DFT results

crystal & space group & system & functional & theoretical band gap [eV] & experiment \\
\hline
rock salt yttrium nitride & - & +2.4% shear, axes [001] and [110] & M08-HX & 3.34 & unstrained YN (Fm-3m): band gap 1.5 eV \\
BaNi2P4 & I4/mmm, #139 & - & BEEF-vdW & 0.00 & - \\
PdRhIn2 & Fm-3m, #225 & - & HISS+SOC & 0.00 & - \\
Na3LiSr2O4 & Cm, #8 & - & HSE06 & 4.40 & - \\